DFT results

HSE predicts that interstitial H near the a-Al2O3/a-InGa3Zn2O8 interface (depth of 2.6 Å in amorphous Al2O3 from interface 1, 1 O neighbor(s) in charge state +1, 1 Al neighbor(s) in charge state -1) (remark: one site in one model; a metastable level; this method missed its lab check) has an energy of the vertical -1 → 0 charge transition level measured from the valence band edge of amorphous InGa3Zn2O8 of 0.65 eV, an ionic relaxation energy in charge state 0 after a vertical transition from charge state -1 of 1.69 eV and a ΔQ between the relaxed geometries of charge states 0 and -1 of 4.1 amu^½ Å.